amorphous Ga-Zn oxide (Ga:Zn = 5:1), O atom (bonded to 2 Ga and 1 Zn; 3.07 Å from the defect) at interstitial H (charge -1; as a hydroxyl; nearest metals Zn at 2.5 Å, Ga at 2.5 Å, Ga at 2.6 Å, Ga at 2.6 Å and Ga at 2.8 Å)
functional: HSE06 on r²SCAN geometries
remark: such values missed their lab check; a learned potential made the glass; metals trap two of the electrons
¹⁷O quadrupole coupling constant (C_Q): 5.15 MHz

amorphous ternary oxide containing indium and zinc in a mole ratio of 2 to 1, O atom (bonded to 4 In; 2.40 Å from the defect) at interstitial H (charge +1; as a hydroxyl; nearest metals Zn at 2.3 Å, In at 2.6 Å, In at 2.7 Å, In at 2.8 Å and In at 3.0 Å)
functional: LAK on r²SCAN geometries
remark: such values missed their lab check; a learned potential made the glass
¹⁷O quadrupole coupling constant (C_Q): 3.01 MHz

amorphous ternary oxide containing indium and zinc in a mole ratio of 1 to 1, O atom (bonded to 1 In and 3 Zn at 2.00 to 2.20 Å), defect-free, melt-quenched sample 5
functional: LAK on r²SCAN geometries
remark: such values missed their lab check; a learned potential made the glass
¹⁷O quadrupole coupling constant (C_Q): -3.00 MHz

amorphous In-Ga-Zn-O (In:Ga:Zn = 1:2:1), O atom (bonded to 2 Ga and 1 Zn; to 3 Ga and 1 Zn without the defect; 3.47 Å from the defect) at an O vacancy with one H 3.3 Å away (charge -1; as H on metal; the missing O was bonded to 2 Ga and 1 Zn; the metals nearest to the vacant site are In at 1.5 Å, Ga at 1.8 Å, Zn at 2.1 Å, In at 3.2 Å and Ga at 3.3 Å)
functional: r2SCAN meta-GGA
remark: such values missed their lab check; a learned potential made the glass; metals trap two of the electrons, and in HSE06 such forms are almost never as stable as charge +1
¹⁷O quadrupole coupling constant (C_Q): 3.99 MHz
asymmetry η$_Q$ of the quadrupole coupling tensor: 0.43

amorphous In-Ga-Zn-O (In:Ga:Zn = 1:3:6), O atom (bonded to 2 Ga and 1 Zn at 1.87 to 1.97 Å), defect-free, melt-quenched sample 7
functional: LAK on r²SCAN geometries
remark: such values missed their lab check; a learned potential made the glass; the sign means little, as η is near 1
¹⁷O quadrupole coupling constant (C_Q): 3.68 MHz

amorphous In-Ga-Zn-O (In:Ga:Zn = 2:1:3), O atom (bonded to 1 In and 3 Zn; to 1 In and 2 Zn without the defect; 2.76 Å from the defect) at interstitial H (charge -1; as H on metal; nearest metals Zn at 1.6 Å, In at 1.9 Å, In at 3.1 Å, In at 3.3 Å and Zn at 3.5 Å)
functional: HSE06 on r²SCAN geometries
remark: such values missed their lab check; a learned potential made the glass; usually not the lowest form at this charge
¹⁷O quadrupole coupling constant (C_Q): -3.36 MHz

amorphous ternary oxide containing indium and gallium in a mole ratio of 1 to 2, O atom (bonded to 2 In and 2 Ga at 1.90 to 2.38 Å), defect-free, melt-quenched sample 6
functional: LAK on r²SCAN geometries
remark: such values missed their lab check; a learned potential made the glass
¹⁷O quadrupole coupling constant (C_Q): -2.19 MHz

amorphous ternary oxide containing indium and gallium in a mole ratio of 1 to 5, O atom (bonded to 2 In and 2 Ga; 3.92 Å from the defect) at interstitial H (charge -1; as H on metal; nearest metals Ga at 1.6 Å, Ga at 1.9 Å, Ga at 2.6 Å, Ga at 2.9 Å and Ga at 3.0 Å)
functional: r2SCAN meta-GGA
remark: such values missed their lab check; a learned potential made the glass; usually not the lowest form at this charge; the sign means little, as η is near 1
¹⁷O quadrupole coupling constant (C_Q): -2.65 MHz
asymmetry η$_Q$ of the quadrupole coupling tensor: 1